Simulation summary

formula  space group  functional  remark  result
MgPdO<sub>3</sub>  R-3, No. 148  MACE-MPA-0 (machine-learned potential)  -  elastic stiffness coefficient c<sub>44</sub> 62.37 GPa; highest phonon frequency at q = 0 for the cell used in the calculation 579.3 cm⁻¹; ν<sub>H</sub> 0.318; polycrystalline P-wave velocity 6.465 km/s; transverse elastic wave velocity in the polycrystal 3.343 km/s; elastic Debye temperature θ<sub>D</sub> 501.8 K
BaAuO<sub>2</sub>  R-3m, No. 166  SevenNet-0 (machine-learned potential)  doubtful: it relaxed to a cell whose proportions differ from the given one's by over 8%  elastic stiffness coefficient c<sub>44</sub> 2.95 GPa; ν<sub>H</sub> 0.411; polycrystalline P-wave velocity 2.785 km/s; transverse elastic wave velocity in the polycrystal 1.083 km/s; elastic Debye temperature θ<sub>D</sub> 125.9 K
SrAu<sub>2</sub>P  I-4m2, No. 119  SevenNet-0 (machine-learned potential)  -  elastic stiffness coefficient c<sub>44</sub> 6.38 GPa; ν<sub>H</sub> 0.425
CsPbInCl<sub>6</sub>  P312, No. 149  PET-OMat-S (machine-learned potential)  -  elastic stiffness coefficient c<sub>44</sub> 4.80 GPa; ν<sub>H</sub> 0.350